DFT results

Li4Ge2S5O [Cm]
functional: PBEsol
ΔHf: -1.00 eV per atom

orthorhombic Ta4Au [Fmmm, No. 69]
functional: MACE-MPA-0 (machine-learned potential)
average volume per atom: 18.2 Å³ per atom

tetragonal Zr6Co4AgAu [I4/mmm, No. 139], +1% [001] uniaxial strain
functional: vdW-DF-cx
N(E) within ~0.4 eV of EF: 1.144 states/eV per atom

tetragonal Mg2CuScS4 [I-42m, No. 121]
functional: r²SCAN
calculated density: 2.718 g cm⁻³
mean NN distance: 2.381 Å
unit cell dimension a: 5.549 Å
c-axis length: 11.32 Å
average Sc-site bond length (4 nearest neighbors): 2.457 Å

Sc6AlN7 [I4/mmm], at 3 GPa
functional: HSE06
theoretical minimum direct band gap: 0.967 eV

InBP2 [P3m1]
functional: r²SCAN
average volume per atom: 18.1 Å³ per atom

tetragonal CdHfRh4Zn2 [P4/mmm, No. 123]
functional: PBEsol
ΔHf: -0.56 eV per atom

rhombohedral Co4Ga3Ge [R-3m, No. 166]
functional: MVS
total magnetic moment per atom: 0.27 μB per atom